Benchmark for ScPt2 (Fd-3m)

Band gap
- calculated, r2SCAN meta-GGA: 0.00 eV
- calculated, DFT-LDA: 0.00 eV
- calculated, DFT (PBEsol): 0.00 eV
- experiment: 0 eV (Laves, a metal, no gap)